DFT results

amorphous InGaZnO4 of low density (4.75 g/cm³), Ga atom (bonded to 4 O; 3.23 Å from the defect) at an O vacancy (charge +2; the missing O was bonded to 3 In; nearest metals In at 2.3 Å, In at 2.5 Å, In at 2.7 Å, Ga at 3.2 Å and Ga at 3.6 Å) by r2SCAN meta-GGA (remark: such values missed their lab check; a learned potential made the glass; the sign means little, as η is near 1) → quadrupole interaction constant C_Q of the ⁷¹Ga nucleus -12.7 MHz, quadrupole asymmetry parameter η 0.91